DFT results

PET-OMat-S (machine-learned potential) run on CuRh₂ScB in P4/mmm finished: E_f = -0.57 eV/atom
LDA run on NbW₄C₅ in Amm2 finished: theoretical VBM–CBM gap = 0.00 eV